Simulation summary

second TS in the oxidation of the Ga-As linkage of the Ga(OH)2(H2O)-AsH2 GaAs cluster by H2O2 in aqueous solution, 3 further explicit waters, etchant at 1 mol/L, multistep oxidation; at this point: Ga-O forms, As-O forms, Ga-As breaks and O-O breaks by ωB97M-V/SMD//B3LYP-D4 (remark: probably too high, as this functional overestimates saddles with a long O-O bond) -> Ga-As Wiberg bond order (bond to the leaving group) 0.78, intrinsic atomic orbital charge on the central Ga 1.12 e, intrinsic atomic orbital charge on the leaving As -0.01 e